1. Nb2Ta3CN4 [#156]: DFT-HSE06 computed bandgap 0.00 eV